{"compound": "Cr2OTeCl2", "space_group": "Pmm2", "method": "rev-vdW-DF2", "heat of formation [eV/atom]": -0.83}
{"compound": "Ir2B3C", "space_group": "Pmn2_1", "method": "PW91", "remark": "doubtful: it includes the strain energy of another functional's geometry", "heat of formation [eV/atom]": 0.11}
{"compound": "WMoP2Br2", "space_group": "P-6m2", "method": "r2SCAN", "remark": "doubtful: it includes the strain energy of another functional's geometry", "heat of formation [eV/atom]": 0.06}
{"compound": "AlGaNAs", "space_group": "Pm", "method": "PBE", "heat of formation [eV/atom]": -0.39}
{"compound": "ReZnSr2O6", "space_group": "Fm-3m", "method": "PBEsol", "heat of formation [eV/atom]": -2.39}
{"compound": "Ga2AgLi", "space_group": "Fm-3m", "method": "PBEsol", "heat of formation [eV/atom]": -0.19}
{"compound": "TaSiC2", "space_group": "P6_3mc", "method": "r2SCAN", "remark": "doubtful: it includes the strain energy of another functional's geometry", "heat of formation [eV/atom]": -0.01}
{"compound": "TaAlBa2O6", "space_group": "P4/mmm", "method": "revPBE", "remark": "doubtful: it includes the strain energy of another functional's geometry", "heat of formation [eV/atom]": -2.88}
{"compound": "ordered W0.75Mo0.25S2", "space_group": "P-6m2", "method": "r2SCAN+rVV10", "remark": "doubtful: it includes the strain energy of another functional's geometry", "heat of formation [eV/atom]": -0.99}
{"compound": "SnPbTe2", "space_group": "P4/mmm", "method": "WC", "heat of formation [eV/atom]": -0.32}
{"compound": "TiMnAg2F8", "space_group": "I-4", "method": "PBE+U", "heat of formation [eV/atom]": -2.63}
{"compound": "Cd2RbAsS", "space_group": "I-4m2", "method": "PET-MAD-S 1.6 (machine-learned potential)", "heat of formation [eV/atom]": -0.62}
{"compound": "MoHfSi", "space_group": "F-43m", "method": "PBEsol", "remark": "doubtful: it includes the strain energy of another functional's geometry", "heat of formation [eV/atom]": 0.35}
{"compound": "BaPb3Al2Ta2O12", "space_group": "I4mm", "method": "r2SCAN", "heat of formation [eV/atom]": -2.64}
{"compound": "ordered Mg0.5Cd0.5Se0.25Te0.75", "space_group": "Fmm2", "method": "WC", "remark": "doubtful: it includes the strain energy of another functional's geometry", "heat of formation [eV/atom]": -0.67}
{"compound": "SnGe3S4", "space_group": "Pm", "method": "LAK", "remark": "doubtful: it includes the strain energy of another functional's geometry", "heat of formation [eV/atom]": -0.29}
{"compound": "Al2Cu2Ag2Au3", "space_group": "P3m1", "method": "PBE", "remark": "doubtful: it includes the strain energy of another functional's geometry", "heat of formation [eV/atom]": -0.13}
{"compound": "Zr2TaHfSi4", "space_group": "Pmmm", "method": "RPBE", "remark": "doubtful: it includes the strain energy of another functional's geometry", "heat of formation [eV/atom]": -0.42}
{"compound": "Sn6C5Ge", "space_group": "Cm", "method": "PBE", "heat of formation [eV/atom]": 0.76}
{"compound": "Pt2NiCu9", "space_group": "P4/mmm", "method": "LAK", "remark": "doubtful: it includes the strain energy of another functional's geometry", "heat of formation [eV/atom]": -0.08}
{"compound": "SnInCu3Ni3", "space_group": "Pmm2", "method": "AM05", "remark": "doubtful: it includes the strain energy of another functional's geometry", "heat of formation [eV/atom]": 0.38}
{"compound": "Ti2CO2", "space_group": "I-4m2", "method": "LDA", "heat of formation [eV/atom]": -1.94}
{"compound": "GeBiSbTe4", "space_group": "P2/m", "method": "PET-OMat-S (machine-learned potential)", "heat of formation [eV/atom]": 0.00}
{"compound": "ordered Ga0.5In0.5Bi", "space_group": "P3m1", "method": "LDA", "heat of formation [eV/atom]": 0.06}
{"compound": "GaSiN2", "space_group": "P6_3/mmc", "method": "PET-OMat-S (machine-learned potential)", "heat of formation [eV/atom]": 0.10}
{"compound": "Ti2NbSi2Ge", "space_group": "P2/m", "method": "PET-MAD-S 1.6 (machine-learned potential)", "heat of formation [eV/atom]": -0.45}
{"compound": "NiCoRuSi6", "space_group": "P3m1", "method": "PBE", "heat of formation [eV/atom]": -0.38}
{"compound": "Al10CuMo", "space_group": "R-3", "method": "PET-OMat-S (machine-learned potential)", "heat of formation [eV/atom]": -0.08}
{"compound": "ordered InGa0.5Al0.5Se3", "space_group": "R3", "method": "PBE+D3(BJ)", "heat of formation [eV/atom]": -0.55}
{"compound": "TiGeO4", "space_group": "F-43m", "method": "PBE", "heat of formation [eV/atom]": -2.33}
{"compound": "MgZn3S4", "space_group": "Pm-3m", "method": "SevenNet-0 (machine-learned potential)", "heat of formation [eV/atom]": -0.73}
{"compound": "SnZrPb2O6", "space_group": "I4mm", "method": "PBEsol", "heat of formation [eV/atom]": -2.02}